manganese iron arsenide (MnFeAs) [No. 189], (11-21) surface plane by DFT-r2SCAN → energy of hydrogen adsorption with the regularized-restored SCAN (r²SCAN) functional -0.60 eV
intermetallic MoPt₅ [No. 12], slab: large by DFT-r2SCAN → energy of hydrogen adsorption with the regularized-restored SCAN (r²SCAN) functional -0.64 eV, CO adsorption energy (r2SCAN) -1.923 eV, ΔE(H*) − ΔE(CO*) computed with r2SCAN 1.28 eV
(001)-oriented NbSiSb surface [No. 129] by DFT-r2SCAN → energy of hydrogen adsorption with the regularized-restored SCAN (r²SCAN) functional 0.085 eV
TiNb2C3 [P-3m1], (10-12) surface, slab: large by DFT-r2SCAN → energy of hydrogen adsorption with the regularized-restored SCAN (r²SCAN) functional 0.05 eV
(001)-oriented intermetallic Ta₃Al surface [No. 63], slab: large by DFT-r2SCAN → energy of hydrogen adsorption with the regularized-restored SCAN (r²SCAN) functional -1.20 eV
(010)-oriented intermetallic Ti₃CrCo₂ surface [No. 65] by DFT-r2SCAN → energy of hydrogen adsorption with the regularized-restored SCAN (r²SCAN) functional -0.91 eV, OH adsorption energy (r2SCAN) -2.098 eV, ΔE(H*) − ΔE(OH*) computed with r2SCAN 1.19 eV
TiTaN [P4/nmm], (001) surface, slab: large by DFT-r2SCAN → energy of hydrogen adsorption with the regularized-restored SCAN (r²SCAN) functional 0.31 eV, OH adsorption energy (r2SCAN) -0.888 eV, ΔE(H*) − ΔE(OH*) computed with r2SCAN 1.20 eV
(101)-oriented Cu₂GeTe₃ surface [No. 44], slab: large by DFT-r2SCAN → energy of hydrogen adsorption with the regularized-restored SCAN (r²SCAN) functional -0.02 eV